crystal & symmetry & system & theory & remark & result \\
\hline
reactant complex of the gas-phase abstraction Mo((CH3)3CN)2(N(CH3)2)2 + OH → Mo((CH3)3CN)2(CH3NCH2)(N(CH3)2) + H2O & - & doublet spin state & r²SCAN-D4//ωB97X-D3(BJ) & not checked against measurements & H(298 K) − ΣH(free reactants, 298 K) -168.7 kJ mol⁻¹ \\
3C-SiC & F-43m & Mg on Si's site, 3C polytype, charge 0, spin 1, about C3v symmetry & r²SCAN on HSE06 geometries & - & combined contribution of all carbon atoms to the net spin magnetisation 1.86 electrons; combined contribution of all magnesium atoms to the net spin magnetisation 0.10 electrons; combined contribution of all silicon atoms to the net spin magnetisation 0.04 electrons \\
Ti-doped monoclinic Hf₀.₇₅Zr₀.₂₅O₂ (P21/c) with 3.12% of cation sites substituted & - & relaxed lattice parameters and positions (zero stress), one Hf₂₃Zr₈TiO₆₄ SQS, no configurational averaging & LDA & not checked against measurements & minimum pseudocubic lattice parameter 5.048 angstrom; middle pseudocubic lattice parameter 5.143 angstrom; longest pseudocubic lattice parameter 5.215 angstrom \\
SiO₂(101) (α-cristobalite) with a surface F density of 4.9 nm⁻² & - & one impact of a neutral 25 eV Ar atom, incident along the surface normal, on a trajectory passing 0.67 Å from the F atom 0.9 Å above the top and 1.21 Å from the Si atom 0.6 Å below the top, substrate at 0 K, at the moment of maximum force on the projectile & r²SCAN molecular dynamics & one trajectory, not a mean & force on the incident particle 28.1 eV/Å; projectile distance to the closest fluorine atom 1.59 angstrom; projectile depth below the topmost host atom (negative if above) -2.08 angstrom; E_kin,proj 12.84 eV \\
non-crystalline In-Zn oxide of metal composition In:Zn = 1:3 & - & Zn atom (bonded to 4 O at 1.88 to 2.02 Å), defect-free, melt-quenched sample 6 & HSE06 on r²SCAN geometries & such values missed their lab check; a learned potential made the glass & C_Q(⁶⁷Zn) 26.3 MHz \\
bare Rh(111) & - & In atom (bonded to 3 Cl, and to 3 Rh of the surface) of intact adsorbed InCl3, coverage 1.01 per nm² & PBEsol ΔSCF on r²SCAN+rVV10 geometries & not checked against measurements; at best metastable, as a reacted form is lower & EB(In 3d5/2) + Φ(adsorbate-free surface) − EB(In 3d5/2 of In bonded to 3 Cl in gas-phase InCl₃) -3.99 eV \\
SiO₂ on the (0001) and (000-1) surfaces of 4H-SiC & - & C atom (bonded to 1 C at 1.51 Å and 3 Si at 1.94 to 1.98 Å; 1.6 Å from the defect's centre; 6.3 Å into the 4H-SiC from the interface at the Si face (0001) of 4H-SiC) at a Si vacancy (charge +2; 5.8 Å into the 4H-SiC from the interface at the Si face (0001) of 4H-SiC) in a stack & r²SCAN ΔSCF on HSE06 geometries & atoms' shifts narrowly missed their lab check; one small model of the interface; atoms move off their sites & C 1s XPS chemical shift from the mean binding energy in the defect-free 4H-SiC interior 1.78 eV \\
penetration of atomic fluorine into the silicon-terminated (110) surface of Mo₃Si & - & most weakly bound atom of a 10.3 atoms/nm² F adlayer (7 per cell), the rest remaining adsorbed, from its most stable subsurface site within 2.15 Å of the surface to its most stable site at a depth of 2.15–4.3 Å & r²SCAN+rVV10 on rescaled rev-vdW-DF2 geometries & not checked against measurements & overall activation energy (no ZPE) 0.04 eV \\